Calculated properties

formula	system	functional	remark	zero-field splitting D (spin-spin part only) [MHz]	size of the zero-field splitting E (spin-spin part only) [MHz]
4H-SiC	C–vacancy defect pair (C_Si–Va_Si), 4H host, one h and one k site of the Si sublattice, -1 charge state, spin-3/2, near-Cs symmetry	PBEsol on HSE06 geometries	such values missed their lab check; not corrected for spin contamination; values under 150 MHz may be the supercell's	286	80